According to rev-vdW-DF2//r2SCAN+rVV10, the reaction O-SiMe2Cl* + O3 → O-SiMeCl(OOOMe)* (oxidant's insertion; following O-H* + SiMe2Cl2 → O-SiMe2Cl* + HCl; the grafted Si is bonded to one O of the surface) on α-cristobalite SiO₂(101) with 4.9 single Si-OH groups per nm² (1.63 nm² cell) (remark: not checked against measurements) has an adsorption energy before reaction, E(adsorbed) − E(separated) of -0.07 eV, a product energy referenced to the separated reactants of -2.55 eV and an energy of reaction from isolated reactants to product, at the best site identified of -2.62 eV.

At the r2SCAN+rVV10 level, the etch step (*Ge)(*GeH)2Ge(OH) + H2O(g) → (*Ge)(*GeH)Ge(OH)2 + *GeH2 (H2O breaking the Ge-Ge chain bond) on hydrogen-terminated germanium (110) with one Ge-H bond per top-layer atom (1.36 nm² cell) (remark: not checked against measurements) shows an E_ads = E(surface + reactant) − E(surface) − E(reactant) of -0.37 eV and a relative energy of the product (separated reactants = 0) of 0.84 eV.

According to rev-vdW-DF2//r2SCAN+rVV10, the etch step (*Si)3CH + I(g) → (*Si)3C• + HI(g) (I• taking H) on (000-1) face of 4H-SiC with a monolayer of H, one on each top C atom (0.98 nm² cell) (remark: not checked against measurements; on the hexagonally stacked one of this polytype's two terraces; the gas has taken charge in one state, which semilocal DFT tends to put too low; without the halogen atom's spin-orbit coupling) has an E_ads of the reactant prior to reaction (more negative = stronger binding) of -0.82 eV.

At the HSE06-D3(BJ)//r2SCAN+rVV10 with a CCSD(T) cluster correction level, the etch step (*C)3CH + HCl(g) → (*C)3CCl + H2(g) (HCl replacing H) on 1 ML H on diamond(111), i.e. one H atom per top-layer C atom (0.88 nm² cell) (remark: not checked against measurements) shows an E_ads = E(surface + reactant) − E(surface) − E(reactant) of -0.14 eV, a ΔE_rxn with reactants and products at infinite separation of 0.65 eV, a final-state energy relative to the separated reactants (products still adsorbed) of 0.59 eV and a desorption energy of the gas-phase product of 0.06 eV.

At the HSE06-D3(BJ)//r2SCAN+rVV10 level, the reaction Zn(CH3)2(g) → ZnCH3* + CH3* (dissociative adsorption; ZnCH3 goes to the As atom and CH3 to the In atom) at a threefold atom at the trench's edge and the dimer atom that it bears (bare In and bare As) on clean InAs(001)-(2×4)β2 (2.96 nm² cell) (remark: not checked against measurements) shows an adsorption energy before reaction, E(adsorbed) − E(separated) of -0.96 eV and a product energy referenced to the separated reactants of -1.17 eV.

At the rev-vdW-DF2//r2SCAN+rVV10 level, the reaction BCl3(g) → BCl2* + Cl* (dissociative adsorption) at the two atoms of the upper terrace's last dimer (bare Si and bare Si) on otherwise H-passivated Si(001)-2×1 surface with rebonded SB steps (4.73 nm² cell) (remark: not checked against measurements; a bare dimer is flat rather than buckled in some state) shows an adsorption energy before reaction, E(adsorbed) − E(separated) of -0.29 eV and a product energy referenced to the separated reactants of -2.18 eV.

At the HSE06-D3(BJ)//r2SCAN+rVV10 level, the reaction O-SiCl3* + H2O → O-SiCl2(OH)* + HCl (co-reactant's ligand exchange; following O-H* + SiCl4 → O-SiCl3* + HCl; the grafted Si is bonded to one O of the surface) on OH-covered a-InGaZnO₄ with 6.9 OH nm⁻² (1.16 nm² cell) (remark: not checked against measurements; one patch of a glass that a learned potential made) shows an adsorption energy before reaction, E(adsorbed) − E(separated) of -0.78 eV, an energy of the separated products relative to the separated reactants of -0.14 eV, an E_rxn at the most stable site found (separated products vs. separated reactants) of -0.42 eV, a reaction energy excluding product desorption (separated reactants to adsorbed products) of -0.46 eV and a product desorption energy of 0.32 eV.

At the ωB97M-V//r2SCAN+rVV10 level, the ligand transfer F* + AlCl(CH3)2 → Cl* + AlF(CH3)2, which hands Cl to a top Zr atom (originally bonded to 5 F and 3 O; already with 2 Cl in place of as many F) on fluorinated monoclinic ZrO2(-111), with 18.0 F per nm² (1.33 nm² cell) (remark: not checked against measurements; the starting surface has a lower form; the surface is metastable, as it has a lower form) shows an E_ads of the reactant prior to reaction (more negative = stronger binding) of -1.50 eV and an E(adsorbed products) − E(separated reactants) of -1.04 eV.

At the HSE06-D3(BJ)//r2SCAN+rVV10 level, the reaction NH2(g) + H* → NH3(g) (abstraction by a radical) at a surface N adatom on H-covered InN(0001)-2×2 with N adatoms (1.30 nm² cell) (remark: not checked against measurements; the surface has already gained unpaired spins) shows an adsorption energy before reaction, E(adsorbed) − E(separated) of -1.35 eV.

According to ωB97M-V//r2SCAN+rVV10, the reaction Ga(CH3)3(g) → Ga(CH3)2* + CH3* (dissociative adsorption; Ga(CH3)2 goes to the N atom and CH3 to the Ga atom) at two bonded surface atoms (bare Ga and bare N) on Sc-substituted bare GaN(10-10) (single Sc, nearest same-type top-layer site not bonded to the reaction site) (1.32 nm² cell) (remark: not checked against measurements) has an adsorption energy before reaction, E(adsorbed) − E(separated) of -2.12 eV and a product energy referenced to the separated reactants of -2.66 eV.

According to HSE06-D3(BJ)//r2SCAN+rVV10, the etch step H(g) → H (on the site's neighbour Si), with the surface's Si-Si parted (the first reaction of H• near the Ge-Si back bond of (*Ge)(*Si)(*SiCl)GeCl) on Si₀.₅Ge₀.₅(100)-(2×1):Cl (one Cl per dimer atom) (near the site: one Si that starts bonded to Si at 2.35, Si at 2.37, Si at 2.38 and Ge at 2.41 Å, 1.22 nm² cell) (remark: not checked against measurements; one random arrangement of the alloy) has an E_ads = E(surface + reactant) − E(surface) − E(reactant) of -0.03 eV and a relative energy of the product (separated reactants = 0) of -0.96 eV.

According to rev-vdW-DF2//r2SCAN+rVV10, the reaction AsH2C(CH3)3(g) + Cl* → AsHC(CH3)3* + HCl(g) (exchange with a surface group; the molecule's H atom bonds to the surface group's Cl atom, and the rest of the molecule stays on the surface) at a surface In atom on otherwise clean InP(111)A-2×2 (a neighbouring P bears H, 1.80 nm² cell) (remark: not checked against measurements) has an adsorption energy before reaction, E(adsorbed) − E(separated) of -0.79 eV, an energy of the separated products relative to the separated reactants of 0.63 eV, a reaction energy excluding product desorption (separated reactants to adsorbed products) of 0.40 eV and a product desorption energy of 0.23 eV.

At the ωB97M-V//r2SCAN+rVV10 level, the reaction OH* + EtOH → OEt* + H2O (surface group's replacement) on hydroxylated wurtzite ZnO(0001), with 5.6 bridging OH per nm² (1.08 nm² cell) (remark: not checked against measurements; a more strongly bound state lies off this path; the polar slab has an unscreened field) shows an adsorption energy before reaction, E(adsorbed) − E(separated) of -0.98 eV.

According to rev-vdW-DF2//r2SCAN+rVV10, the reaction O-Ti(OiPr)3* + H2O → O-Ti(OH)(OiPr)2* + iPrOH (co-reactant's ligand exchange; following O-H* + Ti(OiPr)4 → O-Ti(OiPr)3* + iPrOH; the grafted Ti is bonded to two O and one OH of the surface) on OH-covered a-Ta₂O₅ with 4.7 OH nm⁻² (1.27 nm² cell) (remark: not checked against measurements; one patch of a glass that a learned potential made) has an adsorption energy before reaction, E(adsorbed) − E(separated) of -0.62 eV, an energy of the separated products relative to the separated reactants of 0.95 eV, an E_rxn at the most stable site found (separated products vs. separated reactants) of 0.09 eV, a reaction energy excluding product desorption (separated reactants to adsorbed products) of 0.15 eV and a product desorption energy of 0.80 eV.

At the RPBE//r2SCAN+rVV10 level, the ligand transfer O* + Hacac → O-H* + acac*, which hands acac to a top W atom (originally bonded to 5 O) on bare m-WO₃(001) surface (1.08 nm² cell) (remark: not checked against measurements) shows an E_ads of the reactant prior to reaction (more negative = stronger binding) of 0.13 eV.

According to rev-vdW-DF2//r2SCAN+rVV10, the reaction H2Se(g) → SeH* + H* (dissociative adsorption; SeH goes to the Ga atom and H to the P atom) at two bonded surface atoms (bare Ga and bare P) on clean (110) GaP (1.25 nm² cell) (remark: not checked against measurements) has an E(pre-reaction complex) − E(surface) − E(gas-phase reactant) of -0.93 eV and a final-state energy referenced to the separated reactants of -1.31 eV.

According to HSE06-D3(BJ)//r2SCAN+rVV10 with a ωB97M-V cluster correction, the reaction N-H* + BEt3 → N-BEt2* + C2H6 (first ligand exchange) on β-Si₃N₄(0001) slab with 6.0 NH₂ and 6.0 NH surface sites per nm² (1.50 nm² cell) (remark: not checked against measurements) has an E(pre-reaction complex) − E(surface) − E(gas-phase reactant) of -1.01 eV, a reaction energy with reactants and products at infinite separation of -1.56 eV, an energy change on going from infinitely separated reactants to surface-bound products, before any desorb of -1.78 eV and a gaseous product desorption energy of 0.22 eV.

According to HSE06-D3(BJ)//r2SCAN+rVV10, the reaction O-H* + Zr(NMe2)4 → O-Zr(NMe2)3* + HNMe2 (first ligand exchange) on hydroxylated hexagonal La₂O₃(0001) (10.0 OH nm⁻²) (1.20 nm² cell) (remark: not checked against measurements) has an adsorption energy before reaction, E(adsorbed) − E(separated) of -2.29 eV, an energy of the separated products relative to the separated reactants of -2.61 eV, an E_rxn at the most stable site found (separated products vs. separated reactants) of -2.62 eV and a reaction energy excluding product desorption (separated reactants to adsorbed products) of -2.35 eV.

According to HSE06-D3(BJ)//r2SCAN+rVV10, the ligand transfer F* + CCl4 → Cl* + CFCl3, which hands Cl to a top Zr atom (originally bonded to 6 F) on β-ZrF4(-111) (1.80 nm² cell) (remark: not checked against measurements) has an E_ads of the reactant prior to reaction (more negative = stronger binding) of -0.54 eV, a ΔE (separated reactants → separated products) of 0.01 eV, an E(adsorbed products) − E(separated reactants) of -0.47 eV and an E_des of the gaseous product of 0.48 eV.

According to ωB97M-V//r2SCAN+rVV10, the reaction O-H* + ZrCp(NMe2)3 → O-Zr(C5H5)(NMe2)2* + HNMe2 (first ligand exchange) on β-phase Ga₂O₃(010) surface after hydroxylation, with areal densities of 5.8 nm⁻² for terminal OH and 5.8 nm⁻² for bridging OH (1.37 nm² cell) (remark: not checked against measurements) has an adsorption energy before reaction, E(adsorbed) − E(separated) of -1.27 eV, an energy of the separated products relative to the separated reactants of -1.53 eV, an E_rxn at the most stable site found (separated products vs. separated reactants) of -2.25 eV, a reaction energy excluding product desorption (separated reactants to adsorbed products) of -1.77 eV and a product desorption energy of 0.24 eV.

At the rev-vdW-DF2//r2SCAN+rVV10 level, the reaction N-GaMe2* + N2H4 → N-GaMe(NHNH2)* + CH4 (co-reactant's ligand exchange; following N-H* + GaMe3 → N-GaMe2* + CH4; the grafted Ga is bonded to one N and one NH2 of the surface) on GaN (10-10) facet with one Ga–NH₂ bond per top Ga and one N–H bond per top N (0.99 nm² cell) (remark: not checked against measurements) shows an E(pre-reaction complex) − E(surface) − E(gas-phase reactant) of -0.56 eV, a reaction energy with reactants and products at infinite separation of -0.76 eV, an energy change on going from infinitely separated reactants to surface-bound products, before any desorb of -0.91 eV and a gaseous product desorption energy of 0.16 eV.

According to HSE06-D3(BJ)//r2SCAN+rVV10, the reaction O-H* + AlMe2(OiPr) → O-AlMe(OiPr)* + CH4 (first ligand exchange) on monoclinic HfO₂(-111) with a hydroxylated surface: terminal OH 2.3 nm⁻², bridging OH 2.3 nm⁻², H₂O 2.3 nm⁻² (1.31 nm² cell) (remark: not checked against measurements; other bonds change too) has an adsorption energy before reaction, E(adsorbed) − E(separated) of -2.54 eV.

At the rev-vdW-DF2//r2SCAN+rVV10 level, the ligand transfer F* + GaCl3 → Cl* + GaFCl2, which hands Cl to a top Hf atom (originally bonded to 6 F) on HfF₄(100) slab (1.52 nm² cell) (remark: not checked against measurements) shows an E_ads of the reactant prior to reaction (more negative = stronger binding) of -0.98 eV, a ΔE (separated reactants → separated products) of 0.59 eV, an E(adsorbed products) − E(separated reactants) of -0.57 eV and an E_des of the gaseous product of 1.17 eV.

At the rev-vdW-DF2//r2SCAN+rVV10 level, the reaction O-H* + Ta(OEt)5 → O-Ta(OEt)4* + EtOH (first ligand exchange) on hydroxylated α-Al2O3(0001), with 15.3 bridging OH per nm² (1.37 nm² cell) (remark: not checked against measurements) shows an E(pre-reaction complex) − E(surface) − E(gas-phase reactant) of -1.90 eV, a reaction energy with reactants and products at infinite separation of -0.42 eV, a ΔE from infinitely separated reactants to infinitely separated products for the best of the sites tested of -1.14 eV, an energy change on going from infinitely separated reactants to surface-bound products, before any desorb of -1.93 eV and a gaseous product desorption energy of 1.52 eV.

According to rev-vdW-DF2//r2SCAN+rVV10, the ligand transfer O* + TaF5 → O-TaF4* + F*, which hands F to a top Mg atom (originally bonded to 5 O) on clean MgO(100) (1.41 nm² cell) (remark: not checked against measurements) has an E_ads of the reactant prior to reaction (more negative = stronger binding) of -2.79 eV and an energy of reaction, separated reactants to product of -0.35 eV.

According to HSE06-D3(BJ)//r2SCAN+rVV10, the etch step SF4(g) → F (on 2 In) + SF3 (on 1 O) (SF4 breaking its S-F bond) on clean bixbyite In₂O₃(111) surface (1.78 nm² cell) (remark: not checked against measurements) has an E_ads = E(surface + reactant) − E(surface) − E(reactant) of -0.54 eV and a relative energy of the product (separated reactants = 0) of -1.87 eV.

According to RPBE//r2SCAN+rVV10, the reaction H2O(g) + H* → OH* + H2(g) (exchange with a surface group; the molecule's H atom bonds to the surface group's H atom, and the rest of the molecule stays on the surface) at a surface Al atom on AlN(11-20), otherwise clean (1.07 nm² cell) (remark: not checked against measurements) has an E(pre-reaction complex) − E(surface) − E(gas-phase reactant) of -1.44 eV, a reaction energy with reactants and products at infinite separation of -0.40 eV, an energy change on going from infinitely separated reactants to surface-bound products, before any desorb of -0.42 eV and a gaseous product desorption energy of 0.02 eV.